With PBEsol+D3(BJ), we obtain for In₅GaSb₅As in Cm (remark: doubtful: it includes the strain energy of another functional's geometry) an excess enthalpy over a mechanical mixture of Cm In₅GaAs₆ and Cm In₅GaSb₆ of 18.20 meV per atom.